Simulation summary

| Formula | System | Method | net magnetization [μB/atom] |
|---|---|---|---|
| MnGeO3 ilmenite | at 15 gigapascals | hybrid DFT (HSE06) | 0.0 |